Task: estimate the HSE06 + Boltzmann transport with a constant mean free path result for CaBe2Ge2-type YIr2Si2 (structure optimized with r2SCAN) (remark: the same calculation in r2SCAN missed its lab check; so anisotropic that a polycrystal's value can lie far from the mean).
Answer: apparent Hall density at T = 295 K based on the magnitude of the average RH 3.64 ×10²² cm⁻³ and Hall-effect mobility at 295 K per nm of carrier mean free path 1.06 cm² V⁻¹ s⁻¹

Task: estimate the r2SCAN + SOC + Boltzmann transport with a constant mean free path result for Rb2SbBr6 (Fm-3m) (r2SCAN structure) (remark: the same calculation in r2SCAN missed its lab check; without dispersion, so weakly bound layers or chains may lie too far apart).
Answer: apparent Hall density at T = 295 K based on the magnitude of the average RH 1.05 ×10²² cm⁻³ and Hall-effect mobility at 295 K per nm of carrier mean free path 0.912 cm² V⁻¹ s⁻¹

Q: What does HSE06 + Boltzmann transport with a constant mean free path give for LaRh (No. 63) (structure optimized with r2SCAN, axes chosen so that b > c > a) (remark: the same calculation in r2SCAN missed its lab check)?
A: The apparent Hall density at T = 295 K based on the magnitude of the average RH is 1.14 ×10²² cm⁻³ and the Hall-effect mobility at 295 K per nm of carrier mean free path is 1.86 cm² V⁻¹ s⁻¹.

Task: estimate the PBEsol + Boltzmann transport with a constant mean free path result for YMgAl (No. 189) (structure optimized with r2SCAN) (remark: the same calculation in r2SCAN missed its lab check; the mean Hall coefficient's sign depends on the scattering that is assumed; so anisotropic that a polycrystal's value can lie far from the mean).
Answer: apparent Hall density at T = 295 K based on the magnitude of the average RH 0.197 ×10²² cm⁻³ and Hall-effect mobility at 295 K per nm of carrier mean free path 4.89 cm² V⁻¹ s⁻¹

Task: estimate the r2SCAN + Boltzmann transport with a constant mean free path result for B2 YAu (No. 221) (structure optimized with r2SCAN) (remark: this method missed its lab check; the bands' parts of the mean Hall coefficient nearly cancel, so unequal scattering could change even its sign).
Answer: apparent Hall density at T = 295 K based on the magnitude of the average RH 9.25 ×10²² cm⁻³ and Hall-effect mobility at 295 K per nm of carrier mean free path 0.557 cm² V⁻¹ s⁻¹

Task: estimate the r2SCAN + Boltzmann transport with a constant mean free path result for Nb3Au2 (No. 139) (structure optimized with r2SCAN) (remark: this method missed its lab check).
Answer: apparent Hall density at T = 295 K based on the magnitude of the average RH 4.54 ×10²² cm⁻³ and Hall-effect mobility at 295 K per nm of carrier mean free path 1.13 cm² V⁻¹ s⁻¹

Q: What does PBEsol + Boltzmann transport with a constant mean free path give for CuAuSn (No. 139) (structure optimized with r2SCAN) (remark: the same calculation in r2SCAN missed its lab check)?
A: The apparent Hall density at T = 295 K based on the magnitude of the average RH is 18.6 ×10²² cm⁻³ and the Hall-effect mobility at 295 K per nm of carrier mean free path is 0.310 cm² V⁻¹ s⁻¹.

Task: estimate the LAK + Boltzmann transport with a constant mean free path result for Li2AgAl (F-43m) (r2SCAN structure) (remark: the same calculation in r2SCAN missed its lab check).
Answer: apparent Hall density at T = 295 K based on the magnitude of the average RH 9.99 ×10²² cm⁻³ and Hall-effect mobility at 295 K per nm of carrier mean free path 0.705 cm² V⁻¹ s⁻¹